trigonal S3 Se3 Si1 Sn2 [P3m1] by DD-r2SCANH -> computed band gap 1.36 eV
tetragonal Ge1 Hf1 Ru4 Zn2 [P4/mmm] by DFT-PBEsol -> computed band gap 0.00 eV
monoclinic Al1 As1 Ga1 In2 P3 [Cm], under biaxial strain of +1% in the (010) plane, other dimensions fixed by DD-r2SCANH -> computed band gap 1.77 eV
SiO2 [C2] by DFT-HSE06 -> computed band gap 7.53 eV [experimental value: SiO2 (quartz, P3121): band gap = 9.0 eV (approximate)]